Computed values

Calculations on dissociation of adsorbed BH2OC(CH3)(CHC(CH3)(O)) into acac* and BH2* on Ru(0001) (acac: acetylacetonate) with RPBE//rev-vdW-DF2 (remark: a lower, chelated state may have been missed) yield an energy barrier for the surface reaction from the adsorbed initial state of 1.01 eV.
With RPBE//rev-vdW-DF2, we obtain for the surface reaction NH3(ad) → NH2(ad) + H(ad) on ethylbenzene-modified Mo(321) (1.2 molecules nm⁻²) (1.67 nm² cell, PhEt: ethylbenzene) an energy barrier for the surface reaction from the adsorbed initial state of 0.79 eV and a transition-state energy relative to the separately adsorbed products of 2.11 eV.
With RPBE//rev-vdW-DF2, we obtain for CHCHCH* dissociation to CHCHC* + H* at the (100) surface of rhodium an energy barrier for the surface reaction from the adsorbed initial state of 0.91 eV.
With RPBE//rev-vdW-DF2, we obtain for the reaction Ir(C2H4)2(acac)* → Ir(C2H4)2* + acac* on Ir(111) precovered with 5.0 C2H5 per nm² (1.61 nm² cell, acac: acetylacetonate) (remark: the barrier may be too high, as the path starts above the reactants' lowest state; DFT didn't follow the whole path; the reactant is unbound in this method, so this means little) an energy barrier for the surface reaction from the adsorbed initial state of 5.21 eV.